First-principles data

## Ru(0001)-(2×2) with 0.25 ML of O in hcp sites, surface Ru atom (bonded to 9 Ru, and to Si of the adsorbate; 1.2 Å below the adsorbate-free surface's top heavy atom) beside reacted SiMeCl3 (split into CH3ClSi (on O and Ru) and 2 × Cl (on Ru)), at a coverage of 0.99/nm²
RPBE ΔSCF on r²SCAN+rVV10 geometries results
remark: its lab check passed, but had no case like this; other products may be lower
E$_B$(Ru 3d5/2) (E$_F$ = 0, calibrated to one experimental line): 279.68 eV
ruthenium 3d5/2 core-electron binding energy shift (ΔCEBE) from the same level in the substrate: -0.31 eV